First-principles data

Calculations on a neutral zinc monovacancy (VZn) (site 1 of 2) in TiRh4Zn2Ge [P4/mmm] (32-atom cell, from the pure elements) with PET-OMAD-S (machine-learned potential) yield a formation energy E_f of 1.0 eV. Calculations on a substitutional platinum impurity at the gold site (PtAu) (14-fold site) in CaNi4Au8 [C2/m] (1 in 16) with PBEsol yield a density of states within about 0.4 eV of the Fermi energy of 0.810 states/eV per atom. With vdW-DF2, we obtain for a substitutional gallium impurity at the zinc site (GaZn) (next to 4 Se) in ordered Hg0.5Zn0.5Se0.5Te0.5 [P-4m2] (1 in 8) (remark: doubtful: it includes the strain energy of another functional's geometry) a substitutional energy of 0.5 eV. With HSE06, we obtain for a substitutional niobium impurity at the zirconium site (NbZr) in ordered BaZr0.5Ti0.5O3 [P4mm] (1 in 4) (remark: doubtful: it includes the strain energy of another functional's geometry) a substitutional energy of 2.8 eV. With HISS, we obtain for Mn2AuN(11-20) surface [R-3m] (5.7 Å film) a net magnetization of 2.0 μ_B/atom. Calculations on a neutral tellurium monovacancy (VTe) (site 1 of 4) in ordered Cd0.25Zn0.75Te [R3m] (32-atom cell) with HSE06 yield a computed maximum bandgap in the neighbourhood of the Fermi energy of 1.657 eV and a computed HOMO-LUMO gap of 1.657 eV. Calculations on Ti4Ru3Cu [Fmmm] with r²SCAN yield a heat of formation of -0.6 eV/atom. With optPBE-vdW, we obtain for Pt2NiCu2Al7 [Cm] a density of states within about 0.4 eV of the Fermi energy of 0.434 states/eV per atom. Calculations on a neutral hydrogen monovacancy (VH) in H6Cu3ZnO6Cl2 [P-3m1] (36-atom cell) with B3LYP (remark: doubtful) yield a computed maximum bandgap in the neighbourhood of the Fermi energy of 1.506 eV. Calculations on dizirconium carbide [P-3m1] with r²SCAN yield a density of states within about 0.4 eV of the Fermi energy of 0.734 states/eV per atom. Calculations on ZrNiAuAl(10-10) surface [P-3m1] (3.7 Å film) with HSE06 yield a WF of 3.7 eV. With r²SCAN, we obtain for BaAu2GaGe(100) surface [P4/nmm] (4.6 Å film) a computed band gap of 0.0 eV. With MACE-MPA-0 (machine-learned potential), we obtain for a neutral yttrium antisite on the copper site (YCu) in CaYCu2Ge2 [P-3m1] (24-atom cell, from the pure elements) (remark: doubtful: it relaxed to a cell whose proportions differ from the given one's by over 8%) a formation energy E_f of 0.6 eV. With r²SCAN, we obtain for Ag2Al2Se3S [C2] (remark: doubtful) a hole effective mass mh* harmonically averaged over directions of 0.592 m₀. With HSE06, we obtain for Ni7Cu3(110) surface [C2/m] (10.1 Å film) (remark: doubtful: it includes the strain energy of another functional's geometry) a surface energy per unit area of 1.2 J m⁻². Calculations on HfZr3V3N7 [R3m] with PET-OMAD-S (machine-learned potential) yield a heat of formation of -1.6 eV/atom. Calculations on a substitutional phosphorus impurity at the sulfur site (PS) (next to 1 Cr and 2 In) in a sheet of InCrS3 (1 in 12) with MS0 (remark: doubtful) yield a WF of 6.2 eV. With AM05, we obtain for a neutral zirconium antisite on the platinum site (ZrPt) (next to 4 Pt, 7 Zn and 1 Zr) in ZrPt6Zn5 [C2/m] (36-atom cell, from the pure elements) (remark: doubtful: it includes the strain energy of another functional's geometry) a formation energy E_f of 0.9 eV. With HSE06, we obtain for NiCr2TiO6 [R3] a computed maximum bandgap in the neighbourhood of the Fermi energy of 3.778 eV, a computed HOMO-LUMO gap of 3.778 eV and a largest on-site spin moment of 2.632 Bohr magnetons. Calculations on CaRh2Si2(100) surface [I4/mmm] (6.1 Å film) with SevenNet-0 (machine-learned potential) yield a surface energy per unit area of 1.4 J m⁻². With r²SCAN, we obtain for a thin film exposing the (100) face of BaPdSn3 (about 10 Å thick) (remark: doubtful) a density of states within about 0.2 eV of the Fermi energy of 0.407 states/eV per atom. Calculations on Sc2MoSi2 [P4/mbm] with MS1 (remark: doubtful: it includes the strain energy of another functional's geometry) yield a heat of formation of -0.6 eV/atom. With r²SCAN+D3(BJ), we obtain for a freestanding sheet of Ga6Te2Se3S [Cm] (2 layers) a hole effective mass mh* harmonically averaged over directions of 0.522 m₀. With vdW-DF, we obtain for a substitutional zinc impurity at the indium site (ZnIn) in wolframite indium tantalate (1 in 4) a net spin magnetisation per cell of 1 Bohr magnetons and a largest on-site spin moment of 0.105 Bohr magnetons. With optB88-vdW, we obtain for Ca3AuIn3Ge2 [P-62m] a density of states within about 0.4 eV of the Fermi energy of 0.238 states/eV per atom. With PBEsol, we obtain for a substitutional lead impurity at the silicon site (PbSi) (site 3 of 3) in Sr2Pd3ZnSi4 [C222] (1 in 12) a substitutional energy of 0.5 eV. Calculations on Mn2NiGe [P4/mmm] with BEEF-vdW yield a density of states within about 0.4 eV of the Fermi energy of 0.925 states/eV per atom, a spin polarisation in the vicinity of the Fermi level of -34.89 % and a largest on-site spin moment of 2.881 Bohr magnetons. Calculations on Na substituting for Mo in 2H-MoSe2 [P63/mmc] (1 in 8) with HSE06+D3(BJ) (remark: doubtful: the moment doesn't fit the electron count, so bands are partly filled on this k-mesh) yield a net spin magnetisation per cell of 2.5 Bohr magnetons and a largest on-site spin moment of 0.450 Bohr magnetons. Calculations on a neutral silicon antisite on the tin site (SiSn) in ordered Sn0.2Si0.8 [I-4m2] (30-atom cell, Sn-rich) with r²SCAN yield a formation energy E_f of -0.6 eV. With PBEsol, we obtain for YScPd2(110) surface [Fm-3m] (9.5 Å film) a density of states within about 0.2 eV of the Fermi energy of 0.705 states/eV per atom. Calculations on palladium sulfide(11-20) surface [P63/mmc] (5.4 Å film) with r²SCAN (remark: doubtful: it includes the strain energy of another functional's geometry) yield a surface energy per unit area of 0.6 J m⁻². Calculations on Mo2Co3Si4(010) surface [Imm2] (11.6 Å film) with r²SCAN yield a WF of 4.6 eV.